- single Cl₂ molecule on freestanding graphene with a pore formed by removing one six-carbon ring and substituting O for the 6 edge atoms, dissociated: RPBE-D3(0) on r2SCAN+rVV10 geometries (remark: some fragments have no bond to the sheet; one such state, which may not be the lowest) size of the largest atomic moment that opposes the main one (in its PAW sphere) 0.14 μB, size of the largest atomic moment (in its PAW sphere) 0.14 μB
- defect-free freestanding 1H-MoS₂ monolayer with one He atom on it, saddle-point configuration for penetration: HSE06-D3(BJ) on r2SCAN+rVV10 geometries size of the largest atomic moment that opposes the main one (in its PAW sphere) 0.74 μB, size of the largest atomic moment (in its PAW sphere) 0.74 μB, theoretical gap between the highest occupied and lowest unoccupied states at Γ for a sheet supercell of 81 atoms 1.49 eV
- Ne-graphene system (single atom, defect-free sheet, no substrate), saddle-point configuration for penetration: rev-vdW-DF2 on r2SCAN+rVV10 geometries (remark: bonds of the sheet break open) size of the largest atomic moment that opposes the main one (in its PAW sphere) 0.19 μB, size of the largest atomic moment (in its PAW sphere) 0.19 μB
- one Kr atom on free-standing graphene with a six-atom hole (one ring), physisorbed: rev-vdW-DF2 on r2SCAN+rVV10 geometries size of the largest atomic moment that opposes the main one (in its PAW sphere) 0.52 μB, size of the largest atomic moment (in its PAW sphere) 0.52 μB
- one Ar atom on free-standing graphene with a six-atom hole (one ring), physisorbed: HSE06-D3(BJ) on r2SCAN+rVV10 geometries size of the largest atomic moment that opposes the main one (in its PAW sphere) 0.58 μB, size of the largest atomic moment (in its PAW sphere) 0.58 μB
- defect-free freestanding 1H-WSe₂ monolayer with one He atom on it, in its well within the opening: HSE06-D3(BJ) on r2SCAN+rVV10 geometries size of the largest atomic moment that opposes the main one (in its PAW sphere) 0.68 μB, size of the largest atomic moment (in its PAW sphere) 0.68 μB, theoretical gap between the highest occupied and lowest unoccupied states at Γ for a sheet supercell of 81 atoms 1.49 eV
- single Cl atom on a freestanding h-BN monolayer with one B vacancy, where the atom lands: HSE06-D3(BJ) on r2SCAN+rVV10 geometries size of the largest atomic moment that opposes the main one (in its PAW sphere) 0.62 μB, size of the largest atomic moment (in its PAW sphere) 0.62 μB, theoretical gap between the highest occupied and lowest unoccupied states at Γ for a sheet supercell of 71 atoms 2.76 eV